DFT results

[optB88-vdW//rev-vdW-DF2] elementary step (CH₃)₂NNH₂* → N(CH₃)₂* + NH₂* over Mo(110) in the presence of 10.7 preadsorbed NH species per nm², A = 1.12 nm² (remark: the same calculation in rev-vdW-DF2 missed its lab check on clean surfaces' barriers; any barrier to entering the layer is left out; further bonds break past the saddle): ETS relative to the gas-phase reactant = -0.01 eV
[r²SCAN+rVV10//rev-vdW-DF2] elementary step Ru(dmpd)2* → Ru(CH₃C(CH)CHC(CH₂)CH₃)(dmpd)* + H* on NH-precovered Ru(0001) (3.8 NH/nm²), 1.59 nm² cell, dmpd: 2,4-dimethylpentadienyl (remark: the same calculation in rev-vdW-DF2 missed its lab check on clean surfaces' barriers; any barrier to entering the layer is left out): ETS relative to the gas-phase reactant = -1.01 eV